Task: estimate the r²SCAN+rVV10 with HSE06 band edges result for A15 Nb$_3$Au(110)/zinc-blende AlSb(110) (remark: this method failed a lab check: a barrier's change between two metals on one substrate).
Answer: n-type SBH 1.25 eV and p-type SBH 0.306 eV